r²SCAN+rVV10 predicts that BHO2 in P21 (gap: G0W0, wavelength: 157, thickness: 500) has a computed E_P at the smallest direct gap of 0.86 eV. r2SCAN gives GaRuY6 in P21/m a crystallographic density D_x of 5.21 g/cm^3, an energy relative to the most stable decomposition products of 23 meV/atom, an atomization energy per atom of 4.56 eV atom⁻¹ and a density of states at the Fermi level of 0.77 per eV per atom. r²SCAN+rVV10, from the Fermi surface gives Fe3GaPt2 in Cmmm an average plasma frequency ω_p of 5.76 eV. r2SCAN gives NbW in Cmmm a bulk resistivity at room temperature of 11.3 micro-ohm cm. a calculation of effective masses (r²SCAN on HSE06's structure, without spin-orbit coupling) predicts that O6Sb2Sr in R32 has a smallest principal effective mass of holes of 1.94 m_e, a largest principal effective mass of holes of 2.14 m_e, a splitting between the top two valence bands at the VBM of 0.93 eV, a minimum CB to CB+1 separation ΔE_min around the CBM of 5.00 eV and a minimum VB1–VB2 splitting over states near the VBM of 0.00 eV. phonons alone in PBEsol, at 300 K gives LiRe2 in P63/mmc an electron mean free path λ (300 K) of 5.8 nm. PBEsol predicts that Ge4LaNa in P-3m1 has a bulk resistivity at room temperature of 53.9 micro-ohm cm. r2SCAN predicts that RbAuP in Cmce (remark: without LO-TO splitting) has a highest-frequency Γ mode without LO–TO splitting of 415 1/cm. PBE gives Ga3Pd5 in Cmmm a crystallographic density D_x of 10.23 g/cm^3, an energy relative to the most stable decomposition products of 23 meV/atom, an atomization energy per atom of 3.92 eV atom⁻¹ and a density of states at the Fermi level of 0.37 per eV per atom. r2SCAN gives H12LiPd3Sr4 in P4/mmm a crystallographic density D_x of 5.11 g/cm^3, an energy relative to the most stable decomposition products of 13 meV/atom, an atomization energy per atom of 3.03 eV atom⁻¹ and a density of states at the Fermi level of 0.14 per eV per atom. r2SCAN gives O3SrTe in R3c an ε_inf of 3.68, a frequency of the softest optical mode at the Brillouin-zone center of 90 1/cm, a highest zone-centre vibrational frequency including the LO shift of 737 1/cm and an average frequency ω_avg of the polar lattice vibrations of 150 1/cm. r2SCAN gives scheelite-type PbWO4 in I41/a a net spin moment of 0.00 μ_B/atom. r2SCAN gives cubic perovskite H3PdSr a volume per atom of 11.2 Å^3/atom. DD-RSH-CAM with spin-orbit coupling gives CsH4O4Sb in C2 a computed energy band gap of 6.07 eV. linear response in r²SCAN gives cubic Al3Ti a dimensionless e-ph coupling constant of 0.33. r²SCAN, from the optical spectrum predicts that half-Heusler MgNiSb in F-43m has a free-carrier plasma frequency ω_p of 5.88 eV. r²SCAN+rVV10 gives BCKN in Cc a volume per atom of 17.8 Å^3/atom. HSE06 predicts that Cu2GeMgSe4 in I-4 has a computed smallest direct gap of 1.30 eV. r2SCAN predicts that AgI in F-43m has an averaged effective mass of the heavier carrier type (electron or hole) of 0.86 m_e. r2SCAN gives PdRhScTi in F-43m a volume per atom of 16.2 Å^3/atom. a calculation of masses (PBEsol's bands fitted to HSE06's, with spin-orbit coupling) predicts that LiAsTe2 in R-3m (carriers: holes) has a ⟨m_h*⟩ (HSE06) of 0.40 m_e, a smallest principal hole effective mass (HSE06) of 0.31 m_e, a HSE06 hole effective mass along the heaviest direction of 0.88 m_e, a density of states effective mass of holes calculated with the HSE06 hybrid functional of 2.39 m_e, an assured valence-band density of states effective mass at the HSE06 level of 1.69 m_e and a p-type Fermi surface complexity factor calculated with the HSE06 hybrid functional of 14.8. Measurements on LiReO4 (P-1) find a density of 4.81 g/cm³. r2SCAN predicts that LiReO4 in I41/a has a crystallographic density D_x of 5.64 g/cm^3 and an atomization energy per atom of 5.34 eV atom⁻¹. r²SCAN+D4 gives AuAlTe2 in I-42d a crystallographic density D_x of 6.71 g/cm^3 and an energy relative to the most stable decomposition products of 40 meV/atom. r2SCAN predicts that ThCd3 in P63/mmc has a crystallographic density D_x of 9.51 g/cm^3, an energy relative to the most stable decomposition products of 3 meV/atom, an atomization energy per atom of 2.47 eV atom⁻¹ and a density of states at the Fermi level of 0.46 per eV per atom.